{"compound": "Ge5SeTe4", "space_group": "I4/mmm", "method": "r2SCAN meta-GGA", "density [g/cm³]": 6.144, "mean distance to the nearest neighbour [Å]": 2.900, "lattice constant a [Å]": 4.179, "lattice constant c [Å]": 29.48, "mean distance from the Ge site to its 6 nearest neighbours [Å]": 2.953}
{"compound": "KLiO", "space_group": "I4/mmm", "method": "DFT (PBEsol)", "density [g/cm³]": 1.762, "mean distance to the nearest neighbour [Å]": 2.091, "lattice constant a [Å]": 9.388, "lattice constant c [Å]": 5.307, "mean distance from the Li site to its 2 nearest neighbours [Å]": 1.783}
{"compound": "L12 FeCu3", "method": "DFT (PBE)", "remark": "not the ground state", "density [g/cm³]": 8.357, "mean distance to the nearest neighbour [Å]": 2.587, "lattice constant a [Å]": 3.659, "mean distance from the Fe site to its 12 nearest neighbours [Å]": 2.587}
{"compound": "Mg2Cu3O5", "space_group": "R3m", "method": "DFT (PBEsol)", "density [g/cm³]": 4.653, "mean distance to the nearest neighbour [Å]": 1.939, "lattice constant a [Å]": 3.197, "lattice constant c [Å]": 38.61, "mean distance from the Cu site to its 4 nearest neighbours [Å]": 1.942}
{"compound": "RbBa2PCl2", "space_group": "P-6m2", "method": "DFT (PBE)", "density [g/cm³]": 3.493, "mean distance to the nearest neighbour [Å]": 3.268, "lattice constant a [Å]": 4.540, "lattice constant c [Å]": 12.30, "mean distance from the Rb site to its 6 nearest neighbours [Å]": 3.350}
{"compound": "Sr2BiNbO6", "space_group": "I4/m", "method": "r2SCAN meta-GGA", "density [g/cm³]": 6.423, "mean distance to the nearest neighbour [Å]": 2.146, "lattice constant a [Å]": 5.875, "lattice constant c [Å]": 8.585, "mean distance from the Sr site to its 8 nearest neighbours [Å]": 2.776}
{"compound": "SnGe2", "space_group": "Pnnm", "method": "DFT (PBE)", "density [g/cm³]": 6.029, "mean distance to the nearest neighbour [Å]": 2.644, "lattice constant a [Å]": 6.337, "lattice constant b [Å]": 7.304, "lattice constant c [Å]": 3.142, "mean distance from the Sn site to its 6 nearest neighbours [Å]": 2.915}
{"compound": "PbIBr", "space_group": "P4/nmm", "method": "DFT (PBE)", "density [g/cm³]": 6.009, "mean distance to the nearest neighbour [Å]": 3.316, "lattice constant a [Å]": 5.461, "lattice constant c [Å]": 7.672, "mean distance from the I site to its 4 nearest neighbours [Å]": 3.405}